DFT results

## h-BN [P6₃/mmc, #194], carbon dopant on a boron site adjacent to a carbon dopant on a boron site (CB–CB), at the measured lattice, charge +1, spin 1/2, about C2v symmetry, nucleus: B with 3 N at 1.43 to 1.47 Å, 2.51 Å from the atom with the most spin, mean of 2 alike
DD-PBE0 on HSE06 geometries results
isotropic hyperfine parameter a for ¹¹B: -0.75 MHz
b(¹¹B) (A∥ = a + 2b): -0.91 MHz
boron-11 quadrupole coupling constant (QCC): 3.53 MHz
site spin magnetisation (Voronoi-cell integration): 0.019 electrons